- BGa$_7$P$_8$ (Pm, monoclinic), using the Ga$_7$BAs$_8$ cell parameters: GGA-PBEsol lowest optical phonon at the zone centre (negative if imaginary) 85.70 cm⁻¹
- BiPO$_4$ (bismuth phosphate) (Pbcn, orthorhombic), using the BiVO$_4$ cell parameters: r²SCAN calculated smallest direct gap 3.802 eV
- tetragonal barium titanate (P4mm, tetragonal): GGA-PBEsol energy relative to the R3m structure 1.34 meV/atom
- Ag$_7$CuNi$_4$Sn$_4$ (Pm, monoclinic), +1% (010) biaxial strain: GGA-PBE density of states within about 0.4 eV of the Fermi level 0.449 states/eV per atom, energy relative to the unstrained cell 1.056 meV/atom, mean in-plane stress, positive in tension 0.976 GPa
- GeSnSeTe (P4/mmm): GGA-PBE density 5.989 g/cm³, mean distance to the nearest neighbour 3.006 Å, lattice constant a 4.251 Å, lattice constant c 6.105 Å, mean distance from the Ge site to its 6 nearest neighbours 3.021 Å
- Al$_2$GaInSb$_4$ (Pmm2, orthorhombic): GGA-PBEsol (remark: without LO-TO splitting) highest zone-center phonon 315 cm⁻¹
- F$_{10}$NiRb$_2$Zn$_3$ (P$\bar{1}$, triclinic): PBE+U magnetic moment 0.12 μB per atom
- MnNaO$_4$Sc (Imma, orthorhombic): PBE+U formation energy -2.62 eV per atom
- BiTeF (P63mc): PBE+D3(BJ) elastic constant C13 21.56 GPa, elastic constant C33 38.52 GPa, elastic constant C44 2.74 GPa, Poisson's ratio (Hill average) 0.376
- HgMgSeTe (R3m, rhombohedral), uniaxial [1$\bar{1}$00] strain of -3%: r²SCAN (remark: without LO-TO splitting) highest zone-center phonon 253 cm⁻¹
- elpasolite dipotassium sodium hexafluoroaluminate, -2.25% biaxial strain parallel to (111), zero out-of-plane strain: DFT-LDA energy relative to the unstrained cell 6.753 meV/atom, mean in-plane stress, positive in tension -4.135 GPa
- S$_4$SiZr (R$\bar{3}$m, rhombohedral): PET-OMat-S (machine-learned potential) lowest optical phonon at the zone centre (negative if imaginary) -207.8 cm⁻¹